Computed values

GGA-PBEsol gives a (1 1 0) slab of Ta8Ir intermetallic in I4/mmm, no. 139 (slab thickness = 6.8 Å) a specific surface energy of 2.95 J/m2. r²SCAN gives a (11-20) slab of hafnium gallium nitride Hf2GaN in R3m, no. 160 (slab thickness = 6.3 Å) a specific surface energy of 1.95 J/m2. PET-MAD-S 1.6 (machine-learned potential) gives a (1 0 0) slab of In8Al intermetallic in I4/mmm, no. 139 (slab thickness = 5.1 Å) a specific surface energy of 0.47 J/m2. HSE12 gives Cd3 S4 Se2 Zn3(1 0 0) in C2, no. 5 (slab thickness = 6.0 Å) (remark: doubtful: it includes the strain energy of another functional's geometry) a specific surface energy of 0.40 J/m2. GGA-PBEsol predicts that a (1 1 0) slab of MgY2Sc intermetallic in P4mm, no. 99 (slab thickness = 9.9 Å) has a specific surface energy of 1.05 J/m2. PET-MAD-S 1.6 (machine-learned potential) predicts that beta-polonium(10-10) (slab thickness = 12.4 Å) has a specific surface energy of 0.19 J/m2. EAM (force field) predicts that the (101) surface of Co2Pt3Cu in P4/mmm (7.8 Å film) has a specific surface energy of 2.62 J/m2. r²SCAN gives a (11-20) slab of yttrium gold copper silicide Y2AuCuSi2 in P-6m2, no. 187 (slab thickness = 4.2 Å) a specific surface energy of 1.45 J/m2. HSE predicts that the (010) surface of Mg5Sn2 in Ibam (14.1 Å film) (remark: doubtful: it includes the strain energy of another functional's geometry) has a specific surface energy of 0.62 J/m2. MS2 predicts that Ac1 H1 O2(1 0 0) in P21, no. 4 (slab thickness = 17.0 Å) (remark: doubtful: it includes the strain energy of another functional's geometry) has a specific surface energy of 0.53 J/m2. DFT-LDA predicts that the (100) surface of Cd5SeTe4 in I-4m2 (9.1 Å film) (remark: doubtful: it includes the strain energy of another functional's geometry) has a specific surface energy of 0.35 J/m2. GGA-PBEsol predicts that a (1 0 1) slab of WNi3Zn2 intermetallic in P4/mmm, no. 123 (slab thickness = 5.1 Å) has a specific surface energy of 2.44 J/m2. r2SCAN+D3(BJ) predicts that a (0 1 0) slab of Mg5Rh6Sn intermetallic in Cmmm, no. 65 (slab thickness = 13.1 Å) has a specific surface energy of 2.17 J/m2. HSE gives N2 O1 Zr2(1 0 0) in C2/m, no. 12 (slab thickness = 9.5 Å) a specific surface energy of 1.05 J/m2. vdW-DF2 predicts that a (0 1 0) slab of La2PdCu intermetallic in Amm2, no. 38 (slab thickness = 5.9 Å) (remark: doubtful: it includes the strain energy of another functional's geometry) has a specific surface energy of 0.83 J/m2. HSE gives a (10-10) slab of Sc3AgIn2 intermetallic in P-3m1, no. 164 (slab thickness = 4.3 Å) (remark: doubtful: it includes the strain energy of another functional's geometry) a specific surface energy of 1.27 J/m2. DFT-LDA predicts that a (0 1 0) slab of zirconium molybdenum nitride ZrMoN2 in Pnma, no. 62 (slab thickness = 4.5 Å) (remark: doubtful: it includes the strain energy of another functional's geometry) has a specific surface energy of 2.79 J/m2. r2SCAN+rVV10 gives chromium diphosphide(1 0 0) in C2/m, no. 12 (slab thickness = 10.6 Å) (remark: doubtful: it includes the strain energy of another functional's geometry) a specific surface energy of 1.79 J/m2. HSE predicts that Cl4 Cs2 O2 Ru1(1 0 0) in I4/mmm, no. 139 (slab thickness = 3.6 Å) has a specific surface energy of 0.13 J/m2. MEAM (force field) predicts that the (110) surface of Pt5Ni4 in I4/mmm (22.7 Å film) has a specific surface energy of 2.09 J/m2. GGA-PBEsol gives a (1 0 0) slab of barium indium telluride BaIn2Te4 in I422, no. 97 (slab thickness = 4.2 Å) a specific surface energy of 0.23 J/m2. r²SCAN predicts that S5 Se1 Sr6(0 1 0) in C2/m, no. 12 (slab thickness = 6.4 Å) has a specific surface energy of 1.00 J/m2. HSE12s predicts that gallium orthoarsenate(1 1 0) in C2221, no. 20 (slab thickness = 5.0 Å) (remark: doubtful: it includes the strain energy of another functional's geometry) has a specific surface energy of 0.56 J/m2. HSE predicts that alpha-VIr(1 0 0) in Cmmm, no. 65 (slab thickness = 11.5 Å) (remark: doubtful: it includes the strain energy of another functional's geometry) has a specific surface energy of 3.71 J/m2.